DFT results

hybrid DFT (HSE06) predicts that GaAlO3 (space group R-3) (temperature: 300) has a lattice thermal conductivity along c at 300 K by the Boltzmann equation in HSE06 of 17.14 W/(m K).